Simulation summary

Within r2SCAN, Y2NiMnO6 in P21/c (temperature: 300) (remark: without scattering by spins) is found to have a LTC in the direction of easiest heat flow at room temperature from the phonon Boltzmann equation at the r2SCAN level of 8.10 W/(m K), a Tr(κL)/3 of the isotopically pure material at room temperature (BTE, r2SCAN functional) of 7.52 W/(m K), an aa component of the lattice thermal conductivity tensor at room temperature (BTE with r2SCAN force constants) of 7.32 W/(m K), a κL along b at room temperature (r2SCAN, phonon BTE) of 7.06 W/(m K) and a c-axis κ_lat at room temperature from first-principles Boltzmann transport (r²SCAN) of 8.09 W/(m K).
AgAsO3 in R-3 was studied in r2SCAN, where its LTC in the direction of easiest heat flow at room temperature from the phonon Boltzmann equation at the r2SCAN level equals 4.59 W/(m K).